Compound	Space group	Case	Functional	Remark	Result
Ir vacancy at the Si-terminated IrSi(011) surface (MnP structure)	-	most stable bulk-truncated termination	r2SCAN + transition-state theory with r2SCAN vibrations	this method missed its lab check on pure metals' adatoms; the perfect crystal would probably distort at 0 K; a lower path may exist; the crystal distorts easily, so it may depend on the cell	log10 of the defect's own diffusion coefficient in cm²/s at 300 °C (along [100]) -18.7
Al2Sc	Fd-3m	native scandium interstitial (Sc(i))	RPBE + transition-state theory with r2SCAN vibrations	the same calculation in r2SCAN missed its lab check on diffusion in compounds; its lowest form is Sc on Al's site plus Al interstitial; a lower path may exist	log10 of the defect's own diffusion coefficient in cm²/s at 300 °C -10.0
Si vacancy on Ni/Si-terminated fluorite NiSi2(331)	-	most stable bulk-truncated termination	RPBE + transition-state theory with r2SCAN vibrations	the same calculation in r2SCAN missed its lab check on pure metals' adatoms; this ideal face wouldn't be stable in equilibrium	log10 of the defect's own diffusion coefficient in cm²/s at 300 °C (along [-110]) -9.1
HfAl	Cmcm	native aluminum interstitial (Al(i))	PBEsol + transition-state theory with r2SCAN vibrations	the same calculation in r2SCAN missed its lab check on diffusion in compounds	log10 of the defect's own diffusion coefficient in cm²/s at 300 °C (along a) -3.7